Simulation summary

According to HSEsol, Nb₄N₃ (Fmmm) has an electronic DOS in a window of about ±0.4 eV centered on the Fermi energy of 0.304 states/eV per atom.
According to PBEsol+SOC, a Zr dopant on a Fe site in linzhiite (FeSi₂) (on 1 of 8 sublattice sites) has an electronic DOS in a window of about ±0.4 eV centered on the Fermi energy of 0.525 states/eV per atom, a total spin magnetic moment of the cell of 2.673 μB, a largest single-site spin moment (m_max) of 0.415 μB and a maximum absolute site-resolved orbital moment m_orb of 0.006 μB.